Simulation summary

At the RPBE on rescaled r2SCAN geometries level, the N_i–P_Ru defect pair in Ru (ruthenium metal) (space group #194) (96-site supercell, 2.48 Å apart, sharing no host neighbours, N beside 5 Ru) (remark: not checked against measurements; the interaction reaches far, so further shells and periodic images may matter) shows a binding energy (positive if they attract) of 0.327 eV.

According to r2SCAN+rVV10, a loss peak (mostly the O-H stretch of weakly hydrogen-bonded OH bonded to Si; the higher in wavenumber of 2 such) in the infrared difference spectrum (after less before, reacting groups only, field normal to the surface, 20 cm-1 line width) of the step O-H* + Si(nPr)(OMe)3 → O-Si(nPr)(OMe)2* + MeOH on α-cristobalite SiO2(101) with 4.9 single silanols per nm² (1.6 nm² cell) (remark: not checked against measurements; the product may have lower forms) has an infrared intensity lost (per cell, as that of one line of the same height) of 11 km/mol.